Computed values

Nb [Im-3m], Hf at a substitutional site (Hf_Nb) by r²SCAN (remark: not checked against measurements) -> dissolution energy of Hf, referenced to bulk Hf 0.25 eV
the reaction TiCpCl3* → Ti(cyclo[CCHCHCHCH])Cl3* + H* on Al-terminated γ-TiAl(110) precovered with 7.3 Cl per nm², 1.37 nm² cell by harmonic transition-state theory on RPBE//rev-vdW-DF2 (remark: the surface itself rearranges; counts from the reactant's rearranged layer; the top may be too high, as its layer is in a higher form than the reactant's; the search may have missed a lower arrangement of the layer; may include a further rebuilding of the surface; the layer is metastable; any barrier to entering the layer is left out; may be too fast, as any rise to the separated fragments isn't counted) -> log10 of the reactive sticking coefficient at 300 °C, neglecting site blocking by the layer -26.1
Hf [P63/mmc], Fe hopping between interstitial positions by RPBE on r²SCAN geometries (remark: not checked against measurements) -> transition-state solution energy of Fe, highest saddle, vs. elemental bulk Fe 1.74 eV
amorphous ternary oxide containing indium and zinc in a mole ratio of 2 to 1, O atom (bonded to 5 In; to 4 In without the defect; 3.37 Å from the defect) at interstitial H (charge +1; as a hydroxyl; nearest metals In at 2.6 Å, In at 2.7 Å, In at 3.0 Å, In at 3.1 Å and In at 3.1 Å) by r²SCAN (remark: such values missed their lab check; a learned potential made the glass; includes a lasting rearrangement of the glass) -> ¹⁷O quadrupolar coupling constant C_Q 1.12 MHz, asymmetry parameter η of the electric field gradient tensor 0.72
NO on CH2CHCHCH2-precovered Ru(0001) (2.0 CH2CHCHCH2/nm²), in-plane cell area 1.02 nm² by rev-vdW-DF2 -> shortest interfacial N–Ru bond, adsorbate N to surface Ru 2.00 Å, d(N–O) in the adsorbate 1.25 Å
B3 AlAs, Al antisite on the As site (Al_As), spin state with total moment 1 μB for defect charge -1 and 0 μB for defect charge -2 by DD-r²SCAN + one-dimensional multiphonon theory with HSE06 coupling (remark: the carrier changes its orbital on the way; other routes probably dominate; depends on where the coupling is taken; such values missed their lab check badly, and real capture can be far faster) -> direct nonradiative multiphonon electron capture cross section at T = 300 K, initial charge state -1 2.8e-22 cm²
polar orthorhombic HfO2 (space group Pca2_1) with 6.25% of the cations replaced by Ca and 12.5% by Ta, 0 GPa, one Hf26Ta4Ca2O64 quasirandom supercell, lowest of the unconstrained ferroelectric switching paths found, 32 formula units by PBEsol (remark: not checked against measurements) -> polarisation switching barrier 45.2 meV per formula unit
alpha-quartz GeO2 [P3121], Mg on Ge's site, charge +2, spin 2, about C1 symmetry, nucleus: O with 2 Ge at 1.72 to 1.75 Å, 4.94 Å from the atom with the most spin by PBEsol on HSE06 geometries (remark: a lower, rearranged state exists; the ground state is unsure; another electronic state than HSE06's) -> ¹⁷O Fermi contact term 0.24 MHz, ¹⁷O anisotropic hfi parameter (A∥ − a)/2 -4.02 MHz, ¹⁷O CQ -7.42 MHz, ∫(ρ↑ − ρ↓) dV over the atom's Voronoi cell 0.102 electrons
WC [P-6m2], (01-12) surface, WC-type structure, 16.1 Å slab, with a stepped cut in a cell of 5.79 × 5.82 Å, on one of the slab's two faces, for the W atom 1.23 Å below the outermost atom by r²SCAN (remark: r2SCAN probably overstates the clean faces' magnetism) -> Bader charge 1.54 e, minimum W-C distance 2.151 Å
single P atom adsorbed on Rh(111) by PBEsol -> nearest-neighbor Rh distance at the saddle point of the minimum-barrier hop 2.18 Å, perpendicular height at the transition state for the most favourable hop, referenced to the clean surface's highest atom 1.66 Å, q_Bader(TS), lowest-barrier hop 0.17 e, abs(ms) of the adatom from Hirshfeld partitioning, saddle point of the lowest-barrier hop 0.00 Bohr magnetons
amorphous multicomponent oxide with In, Ga and Zn cations in a mole ratio of 5:1:6, O atom (bonded to 2 In, 1 Ga and 1 Zn; 2.86 Å from the defect) at an O vacancy holding one H (charge +1; as H on metal; the missing O was bonded to 3 In and 1 Ga; nearest metals Ga at 1.7 Å, In at 2.4 Å, In at 2.4 Å, In at 2.8 Å and Zn at 3.5 Å) by r²SCAN (remark: such values missed their lab check; a learned potential made the glass; the sign means little, as η is near 1) -> ¹⁷O quadrupolar coupling constant C_Q 2.68 MHz, asymmetry parameter η of the electric field gradient tensor 0.90
θ-TaN(0001) capped by a complete NH layer in place of the next N plane, reaction N-Ta(NtBu)(NEt2)2* + NH2 → N-Ta(NtBu)(NEt2)(NEtCHMe)* + NH3 (hydrogen abstraction by a radical; following N-H* + Ta(NtBu)(NEt2)3 → N-Ta(NtBu)(NEt2)2* + HNEt2; the grafted Ta is bonded to one N of the surface), A = 0.89 nm² per surface cell by r²SCAN+rVV10 (remark: not checked against measurements; its electronic state is in doubt; the path ends above the lowest product, and the step's own rise may be far lower) -> overall kinetic barrier for reaction and desorption (largest cumulative climb between any state and a later one) 0.20 eV
alpha-Al2O3, Al-site Zn complexed with Al-site Hf (Zn_Al–Hf_Al), charge 0, atom: Zn with 6 O at 1.90 to 2.31 Å, part of the defect by r²SCAN -> ground-state q_Bader(Zn) 1.33 e
reaction Si2Cl6* → SiCl2SiCl3* + Cl* on Si-terminated C54-TiSi2(111) precovered with 3.3 (Cp) per nm², in-plane cell area 1.82 nm² by rev-vdW-DF2 (remark: this method missed its lab check on clean surfaces' barriers; the barrier may be too high, as the path starts above the reactants' lowest state; the barrier may be too low, as DFT didn't follow the whole path) -> activation energy from the adsorbed reactant 1.40 eV, apparent activation energy relative to the gas-phase reactant 0.83 eV
cubic GaAs, Ga-site Au (Au_Ga), charge q = 0, 2S = 2, n_def = 1×10²⁰ cm⁻³ by HSE06 (partly with r²SCAN force constants) + T-matrix and Boltzmann transport (remark: the same calculation in r2SCAN missed its lab check; leaves out scattering by the defect's spin or reorientation; rough, as its electronic state depends on the k-points) -> kL (T = 200 K) 21.7 W m⁻¹ K⁻¹, kL (T = 400 K) 13.9 W m⁻¹ K⁻¹, kL (T = 600 K) 10.3 W m⁻¹ K⁻¹
clean GaAs(110), reaction Bi (adatom) + As (top layer) → Bi (top layer) + As (adatom) (incorporation of an adatom), 1.35 nm² cell by r²SCAN+rVV10 -> q_Bader(Bi adatom) 0.15 e, q_Bader(Bi, top layer) -0.13 e
amorphous-phase In2O3, H atom (neighbours In at 1.86 Å (which has 5 O), In at 1.93 Å (5 O); nearest O at 2.47 and 2.51 Å) at an O vacancy with one H 3.3 Å away (charge 0; as H on metal; the missing O was bonded to 3 In; the metals nearest to the vacant site are In at 1.6 Å, In at 2.1 Å, In at 2.4 Å, In at 3.1 Å and In at 3.8 Å) by r²SCAN (remark: not checked against measurements; a learned potential made the glass; this form is never the stable one in HSE06) -> ¹H isotropic hyperfine coupling constant 12.6 MHz, principal ¹H hyperfine coupling constant of least magnitude 11.6 MHz, principal value of A(¹H) with the second-largest magnitude 11.9 MHz, largest-magnitude principal value of the ¹H hyperfine tensor 14.2 MHz
Si [Fd-3m], Ir_Si at the 90° Shockley partial, Burgers vector 1/6⟨112⟩, line along ⟨110⟩, glide plane (111), core structure: glide set, with the single-period reconstruction, one defect per 15.4 Å of line by r²SCAN (remark: this method missed its lab check) -> dislocation binding energy with the Fermi level at the middle of the band gap, positive if attractive, defect charge +1 in the bulk and -1 at the dislocation core 1.05 eV, defect–dislocation interaction energy at defect charge q = +1, with attraction counted as positive 0.53 eV, defect–dislocation interaction energy at defect charge q = 0, with attraction counted as positive 0.94 eV, defect–dislocation interaction energy at defect charge q = -1, with attraction counted as positive 1.48 eV
rock-salt MgO co-substituted on the Mg site by 2 Al and 2 Li in 16 formula units, energetically most favorable arrangement found, stress-free cell (P4/mmm) by r²SCAN+rVV10 (remark: not checked against measurements) -> calculated energy gap 6.05 eV
rutile TiO2 [P42/mnm], Ti-site Ta (Ta_Ti), charge 0, spin 1/2, about C2v symmetry, nucleus: Ti with 6 O at 1.86 to 2.03 Å, 2.86 Å from the atom with the most spin, the lower in isotropic coupling's size of 2 such by DD-PBE0 on HSE06 geometries (remark: not checked against measurements; the defect's images may have set the spin's place) -> ⁴⁷Ti QCC 22.4 MHz
gas-phase metathesis reaction Hf(N(CH3)2)4 + Si2H6 ⟶ HfH(N(CH3)2)3 + CH3N(CH3)SiH2SiH3 by ωB97M-V//ωB97X-D3(BJ) (remark: not checked against measurements; the saddle lies below the separated products) -> activation enthalpy ΔH‡ at 298 K for the singlet pathway from isolated reactants 13.4 kJ/mol
amorphous Ga-Zn oxide (Ga:Zn = 1:2), Zn atom (with a share of the trapped electrons; neighbours O at 1.89, 2.03 and 2.28 Å; nearest metal Zn at 2.47 Å; 3.88 Å from the defect) at interstitial H (charge -1; as a hydroxyl; nearest metals Zn at 2.4 Å, Zn at 2.4 Å, Zn at 2.7 Å, Zn at 2.9 Å and Ga at 3.3 Å) by HSE06 on r²SCAN geometries (remark: such values missed their lab check; a learned potential made the glass; metals trap two of the electrons, and in HSE06 such forms are almost never as stable as charge +1; includes a lasting rearrangement of the glass) -> C_Q (e²qQ/h) of ⁶⁷Zn 34.1 MHz, asymmetry parameter η of the electric field gradient tensor 0.62
amorphous Ta2O5 with 4.7 OH per nm², surface O atom (bonded to 2 Ta, and to Hf of the adsorbate; 1.7 Å below the adsorbate-free surface's top heavy atom) beside the adsorbed product of the step O-Hf(NEtMe)3* + H2O → O-Hf(NEtMe)2(OH)* + HNEtMe (earlier: Hf(NEtMe)4 binds at O-H and loses NEtMe as HNEtMe), coverage 0.79 per nm² by r²SCAN+rVV10 (remark: one small patch, and a learned potential made the glass; the surface is metastable, as it has a lower form; the product may have lower forms) -> shortest O–Ta bond 2.00 Å, length of the longest oxygen–tantalum bond 2.07 Å, bond length between surface O and adsorbate Hf 2.16 Å
polar orthorhombic (Pca21) ZrO2 with Si on 3.12% of the cation sites and Ti on 3.12% of the cation sites, stress-free, one quasi-random Zr30SiTiO64 cell, single domain, axis 1 the long one and 3 along the polarization as counted from fluorite by LDA (remark: not checked against measurements; the polar phase is strongly distorted; functionals disagree widely) -> piezoelectric tensor component e33 -3.49 C/m2
WS2, S recoil, 2H polytype, bonded to 3 W, 150-atom supercell at 0 K, r2SCAN+rVV10 lattice, recoil along [-0.11 -0.89 1 -0.55], 104° off a bond direction, passing 1.1 Å from the S atom 4.7 Å ahead by r²SCAN molecular dynamics -> maximum PKA displacement at a recoil energy of 6.91 eV 1.73 Å, maximum PKA displacement at a recoil energy of 8.29 eV 2.33 Å, maximum PKA displacement at a recoil energy of 9.95 eV 2.70 Å, maximum PKA displacement at a recoil energy of 11.9 eV 4.51 Å, maximum PKA displacement at a recoil energy of 14.3 eV 4.84 Å, maximum PKA displacement at a recoil energy of 15.7 eV 5.49 Å
N substituting for O near the interface of Al2O3 on GaN(0001), GaN(000-1)/a-Al2O3, N face, interface 2, 1.8 Å into a-Al2O3, site coordinated by 3 Al by r²SCAN (remark: one site in one model; the defect moves or rebonds away from this site; the same calculation in HSE06 missed its lab check) -> disproportionation energy U_eff for 2 D^q → D^(q+1) + D^(q−1), q = 0 0.77 eV
wurtzite AlN [P63mc], Ga on Al's site next to Zn on Al's site, charge 0, spin 1/2, about Cs symmetry, nucleus: Al with 4 N at 1.89 to 1.90 Å, 2.89 Å from the atom with the most spin by PBEsol on HSE06 geometries -> ²⁷Al nuclear quadrupole coupling constant (NQCC) 1.62 MHz, ∫(ρ↑ − ρ↓) dV over the atom's Voronoi cell -0.001 electrons
BN [F-43m], N-site O complexed with B-site C (O_N–C_B), charge +1, spin 1/2, about C3v symmetry, nucleus: N with 4 B at 1.54 to 1.56 Å, 3.72 Å from the atom with the most spin, mean of 3 alike by r²SCAN on HSE06 geometries -> ¹⁴N NQCC 0.10 MHz, ∫(ρ↑ − ρ↓) dV over the atom's Voronoi cell 0.008 electrons
O at the Σ13 (510)[001] symmetric tilt grain boundary in bcc W, interstitial, 1.3 solute atoms per nm² by r²SCAN -> shortest O–W interatomic distance 1.99 Å, Bader charge of the O solute -1.27 e, additional expansion perpendicular to the boundary plane vs. the clean boundary 0.07 Å
gaseous SiEtCl, name: chloro(ethyl)silicon by G0W0@ωB97X-D3(BJ)//ωB97X-D3(BJ) -> electron binding energy of occupied level 1, numbered downward from the highest with degenerate levels taken together 8.9 eV, electron binding energy of occupied level 2, numbered downward from the highest with degenerate levels taken together 11.7 eV, electron binding energy of occupied level 3, numbered downward from the highest with degenerate levels taken together 12.2 eV, electron binding energy of occupied level 4, numbered downward from the highest with degenerate levels taken together 13.1 eV, electron binding energy of occupied level 5, numbered downward from the highest with degenerate levels taken together 13.6 eV, electron binding energy of occupied level 6, numbered downward from the highest with degenerate levels taken together 14.9 eV
PdSi [Pnma], freestanding 0.84-nm-thick (100)-oriented thin film, [010] transport at 300 K, 12 atomic layers, two Si-terminated surfaces with an as-cut outer Si–Pd interlayer distance of 0.97 Å by PBEsol on rescaled r²SCAN geometries (remark: not checked against measurements) -> ballistic electrical conductance per unit width with a rigid -0.2 eV shift of the Fermi level 5.99 G₀/nm, ballistic electrical conductance per unit width with a rigid -0.1 eV shift of the Fermi level 5.47 G₀/nm, ballistic electrical conductance per unit width with a rigid +0.1 eV shift of the Fermi level 5.54 G₀/nm, ballistic electrical conductance per unit width with a rigid +0.2 eV shift of the Fermi level 5.20 G₀/nm
Si vacancy near the SiO2/Si0.75Ge0.25(001) interface (Si0.75Ge0.25 strained to Si), 7.8 Å from interface 1 on the Si0.75Ge0.25 side, at a site with 1 Ge and 3 Si nearest neighbours by HSE06 (remark: one site in one model; one charge is only metastable; this method missed its lab check; includes rebonding) -> ε_vert(+1→0) − E_VBM(Si0.75Ge0.25) -0.01 eV, lattice relaxation energy following the vertical +1 → 0 transition 0.15 eV, ε_vert(0→+1) − E_VBM(Si0.75Ge0.25) -0.37 eV, lattice relaxation energy following the vertical 0 → +1 transition 0.21 eV, configuration-coordinate difference ΔQ between the +1 and 0 charge states 3.7 amu^½ Å